Simulation summary

crystal, system, functional, remark, quadrupole interaction constant C_Q of the ⁷¹Ga nucleus [MHz]
amorphous InGaZnO4, "Ga atom (bonded to 4 O; 3.03 Å from the defect) at interstitial H (charge -1; as H on metal; nearest metals In at 1.8 Å, Zn at 2.0 Å, Ga at 2.9 Å, Ga at 3.0 Å and Ga at 3.2 Å)", HSE06 on r2SCAN geometries, such values missed their lab check; a learned potential made the glass; usually not the lowest form at this charge; includes a lasting rearrangement of the glass, -13.6
a-In–Ga–Zn–O with cation ratio In:Ga:Zn = 3:1:2, "Ga atom (bonded to 5 O at 1.87 to 2.11 Å), quenched structure 1, no defects", r2SCAN with semicore states, such values missed their lab check; a learned potential made the glass, -16.0
amorphous Ga2O3 (a-Ga2O3), "Ga atom (bonded to 5 O at 1.86 to 2.01 Å), quenched structure 4, no defects", HSE06 on r2SCAN geometries, "such values missed their lab check; a learned potential made the glass; the sign means little, as η is near 1", 3.6